The recoil ejection of SiCl from the surface of Cl-modified H-Si(111) (originally one H on each top Si, 2.6 Cl/nm² in place of H) (single trajectory, recoil energy 9.603 eV, whole SiCl group kicked along the outward surface normal, 3 Si–Si bonds to the surface, group's Si atom 2.08 Å below the topmost atom, 1.15 nm² cell, 0 K) was studied in r2SCAN molecular dynamics, where its outward normal displacement Δz of SiCl at 9.69 fs equals 0.51 Å, its outward normal displacement Δz of SiCl at 20.19 fs equals 1.02 Å, its outward normal displacement Δz of SiCl at 33.98 fs equals 1.56 Å, its outward normal displacement Δz of SiCl at 49.37 fs equals 2.05 Å, its outward normal displacement Δz of SiCl at 69.17 fs equals 2.55 Å and its outward normal displacement Δz of SiCl at 93.37 fs equals 3.02 Å.